PBEsol on HSE06 geometries gives N substituting for O (NO) in rutile O$_{2}$Sn (charge 0, spin 1/2, about C2v symmetry, nucleus: Sn with 5 O at 2.03 to 2.07 Å and 1 N at 2.10 Å, 2.1 Å from the atom with the most spin) a net unpaired spin inside the atomic Voronoi polyhedron of -0.004 electrons.